Calculated properties

At the EAM (force field) level, the (100) surface of WCo3 (space group Pmmn) (thickness t = 4.0 Å) shows a surface energy of 1.88 J/m2. At the DFT (PBEsol) level, the (010) surface of MgY2HfO6 (space group P21/c) (5.7 Å film) shows a surface energy of 1.40 J/m2. According to HSE06 hybrid DFT, the (10-10) surface of AuIn2Sn2Sb (space group R-3m) (thickness t = 9.2 Å) (remark: doubtful: it includes the strain energy of another functional's geometry) has a surface energy of 0.33 J/m2. At the vdW-DF-cx level, the (11-20) surface of CoPt2Ni (space group R-3m) (5.3 Å film) (remark: doubtful: it includes the strain energy of another functional's geometry) shows a surface energy of 2.71 J/m2. At the rVV10 level, the (11-20) surface of Hf2ZrC2N (space group P3m1) (9.8 Å film) (remark: doubtful: it includes the strain energy of another functional's geometry) shows a surface energy of 3.54 J/m2. At the r2SCAN meta-GGA level, the (010) surface of Zr5TiZn6 (space group Cmmm) (thickness t = 20.7 Å) shows a surface energy of 1.84 J/m2. At the r2SCAN meta-GGA level, the (110) surface of CaLaS2 (space group P4/mmm) (thickness t = 11.5 Å) shows a surface energy of 0.61 J/m2. According to BEEF-vdW, the (10-10) surface of LuIrSn (space group P-62m) (thickness t = 19.3 Å) (remark: doubtful: it includes the strain energy of another functional's geometry) has a surface energy of 1.37 J/m2. According to r2SCAN meta-GGA, the (100) surface of B5As3Sb2 (space group C2) (thickness t = 15.7 Å) has a surface energy of 1.68 J/m2. According to BEEF-vdW, the (100) surface of Rb2CdCl2Br2 (space group I4/mmm) (thickness t = 10.4 Å) (remark: doubtful: it includes the strain energy of another functional's geometry) has a surface energy of 0.21 J/m2. At the r2SCAN meta-GGA level, the (100) surface of PdAgF4 (space group C2/m) (thickness t = 3.6 Å) (remark: doubtful: it includes the strain energy of another functional's geometry) shows a surface energy of 0.20 J/m2. At the DFT (PBEsol) level, the (101) surface of Ti3Fe2Al (space group P4/mmm) (thickness t = 11.1 Å) shows a surface energy of 2.48 J/m2.